## CN on α-cristobalite SiO₂(101) with 4.9 single silanols per nm², coverage 0.61 per nm², intact
r2SCAN+rVV10 results
remark: at best metastable, as a reacted form is lower in r2SCAN+rVV10
net Bader charge on the adsorbate: -0.18 e
vacuum level shift on adsorption: 0.19 eV
magnitude of the adsorbate's Hirshfeld spin moment: 0.72 μB